Simulation summary

At the transition-state theory on rev-vdW-DF2//r²SCAN+rVV10 level, the reaction Ru(dmbd)(CO)3 → Ru(dmbd)(CO)2* + CO* (Ru(dmbd)(CO)3 = tricarbonyl(2,3-dimethylbutadiene)ruthenium) at a full inhibitor layer of (dimethylamino)trimethylsilane (bound by SiMe3(NMe2) → SiC5H14N* + ½ H2; 1.9 per nm²) on pristine Ru(0001) (in-plane cell area 1.57 nm², pressure of the gas 10 Pa) (remark: not checked against measurements; from a constrained structure, not a true saddle; the inhibitors move aside, over an unknown barrier; the rate leaves out the wait in a deeper state, so may be far too fast; the top may be a constrained point on the way into the layer; with estimated vibrations) shows a log10 of the net rate per site in s⁻¹, ignoring competing reactions (150 °C) of -15.7, a log10 of the net rate per site in s⁻¹, ignoring competing reactions (250 °C) of -13.2 and a log10 of the net rate per site in s⁻¹, ignoring competing reactions (350 °C) of -11.4. At the r²SCAN+rVV10 level, Ru(EtCp)2 adsorbed on hydroxylated monoclinic ZrO2(-111), with 4.5 bridging OH per nm² (coverage 0.75 per nm², intact) shows a net Bader charge on the adsorbate of 0.01 e and a vacuum level shift on adsorption of -0.28 eV. According to hybrid DFT (HSE06), Nb-site Y in ferroelectric LiNbO3 (chemical potentials referenced to the elemental phases) (remark: a hybrid suits this metal reservoir poorly; not checked against measurements) has a formation energy with Fermi level in mid gap of 0.94 eV, a most stable charge with Fermi level in mid gap of -2 e, a formation energy with Fermi level at valence band top (charge +4) of -2.13 eV, a formation energy with Fermi level at valence band top (charge +2) of 0.33 eV and a formation energy with Fermi level at valence band top (charge -2) of 6.17 eV. According to r²SCAN+rVV10, a capacitor stack at 0 V (film: wurtzite Al0.75Sc0.25N (0001), both electrodes: B-terminated TiB2 (0001)) (8 cation monolayers, alloy ordered with zigzag chains of the minor cation, misfit taken up by straining the AlB2-type TiB2, atomically abrupt interfaces, no domain walls) (remark: not checked against measurements; the electrode is strained by up to 6.8%) has an out-of-plane electric field in the film (negative if it opposes the polarization) of 7.5 MV/cm. According to ωB97X-D3(BJ), gaseous Mo(C2H4)(CO) (name: carbonyl(ethylene)molybdenum) (remark: a ground state's spin is unsure) has a zero-point energy of 1.609 eV. At the HSE06 ΔSCF on r²SCAN+rVV10 geometries level, a surface F atom (bonded to Hf of the adsorbate; 0.1 Å above the adsorbate-free surface's top heavy atom) beside reacted HfCl4 (split into Cl3FHf (with F from the slab, on F) and Cl (on Si)) on F-capped Si(111) with F bonded 1:1 to the top-layer Si atoms (adsorbed at a surface density of 0.87 × 10¹⁴ per cm²) (remark: its lab check passed, but had no case like this; an idealized termination; other products may be lower) shows a core-level F 1s binding energy (from the vacuum level of the adsorbate-free surface, calibrated to one measured line) of 691.16 eV. At the binary-encounter-Bethe (BEB) theory on Hartree-Fock orbitals with an ωB97M-V threshold level, gaseous Al(Me-amd) (name: (N,N'-dimethylacetamidinato)aluminium) (remark: not checked against measurements) shows an electron-impact ionization rate coefficient (Maxwellian electrons, kT = 2 eV) of 1.8e-15 m³/s, an electron-impact ionization rate coefficient (Maxwellian electrons, kT = 3 eV) of 8.2e-15 m³/s, an electron-impact ionization rate coefficient (Maxwellian electrons, kT = 5 eV) of 3.5e-14 m³/s and an electron-impact ionization rate coefficient (Maxwellian electrons, kT = 10 eV) of 1.4e-13 m³/s. According to RPBE//r²SCAN+rVV10, the etch step (*O)3SiCl + HCl(g) → (*O)2SiCl2 + *OH (HCl breaking the Si-O back bond) on (101)-oriented α-cristobalite SiO2 with 4.9 single surface silanol groups per square nanometer (cell area 1.63 nm²) (remark: not checked against measurements) has an adsorption energy before reaction (negative if bound) of -0.07 eV, a reaction energy (from the separated reactants to the product) of 1.32 eV and a reaction energy (from the separated reactants to the product, at the best site found) of 0.57 eV.